At the DFT-HSE06 level, a sodium substitutional on titanium in ilmenite-type ZnTiO₃ (site fraction 1/8) (remark: doubtful: it includes the strain energy of another functional's geometry) shows an energy of substitution of 11.5 eV.
At the DFT-HSE06 level, a hafnium substitutional on zirconium in ZrGaAl₂ [P4/mmm] (site fraction 1/8) (remark: doubtful: it includes the strain energy of another functional's geometry) shows an energy of substitution of 0.4 eV.
At the MACE-MPA-0 (machine-learned potential) level, an iron substitutional on copper in CuSbTe [Pnma] (site fraction 1/8) shows an energy of substitution of 0.9 eV.
According to vdW-DF3-opt2, an indium substitutional on silicon in LaZnSi [P6₃/mmc] (site fraction 1/12) (remark: doubtful: it includes the strain energy of another functional's geometry) has an energy of substitution of 1.0 eV.
According to MS0, an arsenic substitutional on sulfur in In₄Se₃S [P6₃mc] (site fraction 1/6) (remark: doubtful: it includes the strain energy of another functional's geometry) has an energy of substitution of 1.7 eV.
According to rVV10, a bromine substitutional on tellurium (3-fold site) in Sn₂Te₃ [R-3m] (site fraction 1/21) has an energy of substitution of -1.1 eV.
According to DFT (LDA), a bismuth substitutional on silicon in Zn₂SnSiN₄ [Pmn2₁] (site fraction 1/4) (remark: doubtful: it includes the strain energy of another functional's geometry) has an energy of substitution of 7.2 eV.
At the r2SCAN+D3(BJ)-ATM level, a scandium substitutional on yttrium in M'-YTaO₄ [P2/c] (site fraction 1/4) shows an energy of substitution of 1.0 eV.
At the DFT-r2SCAN level, a chromium substitutional on vanadium (site 2 of 4) in CaV₄O₁₀ [Pm] (site fraction 1/8) (remark: doubtful) shows an energy of substitution of 2.2 eV.
According to SevenNet-0 (machine-learned potential), an indium substitutional on germanium (next to 3 Ir and 6 Mg) in MgIrGe [P-62m] (site fraction 1/9) has an energy of substitution of 0.9 eV.
According to BEEF-vdW, Hf substituting for Zr in Zr2FeAl3 [R-3m] (1 in 8) (remark: doubtful: it includes the strain energy of another functional's geometry) has an energy of substitution of 0.1 eV.
According to DFT (LDA), a sulfur substitutional on oxygen in anti-CdI2-type Ti₂O [P-3m1] (site fraction 1/9) has an energy of substitution of 4.1 eV.
At the DFT-PBEsol level, a bismuth substitutional on lead (site 3 of 4) in Pb₈S₆SeTe [P2/m] (site fraction 1/16) shows an energy of substitution of 0.8 eV.
According to DFT-PBEsol, Br substituting for N in MnN [Fm-3m] (1 in 16) (remark: not the ground state) has an energy of substitution of 4.7 eV.
According to DFT-PBEsol, a strontium substitutional on calcium in CaAuIn₂ [Cmcm] (site fraction 1/8) has an energy of substitution of 0.1 eV.
At the DFT-r2SCAN level, Ge substituting for As in CaMgAsO4F [C2/c] (1 in 4) shows an energy of substitution of 1.6 eV.
According to DFT-r2SCAN, Zr substituting for Hf in CrHfAs2 [P-3m1] (1 in 8) has an energy of substitution of -0.3 eV.
At the DFT-PBEsol level, O substituting for B in TiMoB4 [P6/mmm] (1 in 16) shows an energy of substitution of 1.1 eV.
According to PET-OMat-S (machine-learned potential), a silicon substitutional on cobalt in Mn₂CoAl [F-43m] (site fraction 1/8) has an energy of substitution of 0.5 eV.
At the DFT-r2SCAN level, a lutetium substitutional on yttrium in SrY₂O₄ [Fd-3m] (site fraction 1/8) shows an energy of substitution of 0.0 eV.
At the DFT-r2SCAN level, Lu substituting for Y (14-fold site) in Y6PdIn2 [P-62m] (1 in 18) shows an energy of substitution of 0.0 eV.
At the DFT-HSE06 level, a tungsten substitutional on chromium in VCr₂Mn₃ [P4/mmm] (site fraction 1/8) shows an energy of substitution of -0.9 eV.
At the r2SCAN+rVV10 level, a chlorine substitutional on sulfur (site 1 of 4) in CsCrP₂S₇ [C2] (site fraction 1/28) shows an energy of substitution of 0.4 eV.
At the DFT (LDA) level, a rhenium substitutional on cobalt in PtCoO₂ [R-3m] (site fraction 1/7) (remark: doubtful: it includes the strain energy of another functional's geometry) shows an energy of substitution of 2.2 eV.
According to SevenNet-0+D3(BJ) (machine-learned potential), a nitrogen substitutional on oxygen in a sheet of H₂P₂ZrO₆ (site fraction 1/18) has an energy of substitution of 4.6 eV.
According to PBEsol+D3(BJ), a bromine substitutional on chlorine (6-fold site) in CsLiCl₂ [P4/nmm] (site fraction 1/16) (remark: doubtful: it includes the strain energy of another functional's geometry) has an energy of substitution of 0.3 eV.
According to DFT-PBEsol, an arsenic substitutional on antimony in chalcopyrite ZnSiSb₂ (site fraction 1/32) has an energy of substitution of -0.3 eV.
According to DFT-PBEsol, a manganese substitutional on vanadium (12-fold site) in V₃Mo₃B₄ [C2] (site fraction 1/9) has an energy of substitution of 0.5 eV.
According to optB88-vdW, a germanium substitutional on tin in Mg₃RuPd₂Sn₃ [P-62m] (site fraction 1/9) (remark: doubtful: it includes the strain energy of another functional's geometry) has an energy of substitution of 0.0 eV.
At the r2SCAN+SOC level, a gallium substitutional on tin (8-fold site) in Rh₅Sn₃ [Cmmm] (site fraction 1/12) (remark: doubtful: it includes the strain energy of another functional's geometry) shows an energy of substitution of -0.4 eV.
According to DFT-HSE06, Mo substituting for Fe in Sc3FeC3 [Cmcm] (1 in 4) (remark: doubtful) has an energy of substitution of -1.0 eV.
At the optPBE-vdW level, V substituting for Ge in Tl2GeSe3 [P-1] (1 in 6) (remark: doubtful: it includes the strain energy of another functional's geometry) shows an energy of substitution of -1.1 eV.